Simulation summary

When the (110) surface of MoB4 (space group Immm) (5.1 Å film) is calculated with rev-vdW-DF2, the work function is 5.13 eV.